First-principles data

crystal & method & remark & standard deviation over sites of the lowest single-hop barrier (charge -1, Cl moves to another place) [eV] \\
\hline
Cl_i in a-InGaZnO$_{4}$ & HISS & a learned potential made the glass; not checked against measurements; a lower hop is often missed; one hop doesn't show how mobile it is & 0.68 \\